ordered Mg0.5Hg0.5Se [R3m] by r2SCAN => calculated density 5.703 g/cm^3, mean nearest-neighbour (NN) spacing 2.603 Å, cell parameter a 4.303 Å, unit-cell parameter c 20.86 Å, mean Se-site bond distance (CN = 4) 2.628 Å
Ge2Sn5C [Pm] by PBE => calculated density 5.588 g/cm^3, mean nearest-neighbour (NN) spacing 2.410 Å, cell parameter a 7.428 Å, unit-cell edge length b 4.236 Å, unit-cell parameter c 7.532 Å, angle β between the conventional lattice vectors a and c 109.7 degrees
Sn2AlKO6 [P4/mmm] by PBEsol => calculated density 5.207 g/cm^3, mean nearest-neighbour (NN) spacing 2.141 Å, cell parameter a 4.000 Å, unit-cell parameter c 7.962 Å, mean Al-site bond distance (CN = 12) 2.637 Å
wurtzite CuCl [P63mc] by PBEsol => calculated density 4.388 g/cm^3, mean nearest-neighbour (NN) spacing 2.283 Å, cell parameter a 3.733 Å, unit-cell parameter c 6.209 Å, closest interatomic contact involving copper 2.283 Å; vs observed: a = 3.91, c = 6.42 Å (wurtzite, high-temperature phase); CuCl (F-43m): density 4.1 g/cm³
GaTi2P3 [P-6m2] by LDA => calculated density 4.685 g/cm^3, mean nearest-neighbour (NN) spacing 2.458 Å, cell parameter a 3.431 Å, unit-cell parameter c 8.984 Å, mean Ti-site bond distance (CN = 8) 2.601 Å
NaCl-type barium telluride, +3.6% uniaxial deformation along [001] by PBEsol => calculated density 5.098 g/cm^3, mean nearest-neighbour (NN) spacing 3.462 Å, shortest center-to-vertex distance in the Te coordination polyhedron 3.462 Å, maximum distance from Te to its first-shell neighbors 3.600 Å, mean lateral strain ε_lat -0.360 %; vs observed: unstrained BaTe (Fm-3m): density 5.13 g/cm³ (298 K)
WSi2 [Fm-3m] by PBE => calculated density 7.785 g/cm^3, mean nearest-neighbour (NN) spacing 2.552 Å, cell parameter a 5.894 Å, closest interatomic contact involving tungsten 2.552 Å; vs observed: WSi2 (tetragonal, I4/mmm): density 9.87 g/cm³ (theoretical density)
In [R-3m] by PBE => calculated density 6.924 g/cm^3, mean nearest-neighbour (NN) spacing 3.219 Å, cell parameter a 3.595 Å, unit-cell parameter c 7.381 Å, closest interatomic contact involving indium 3.219 Å; vs observed: In (distorted ccp, I4/mmm): density 7.31 g/cm³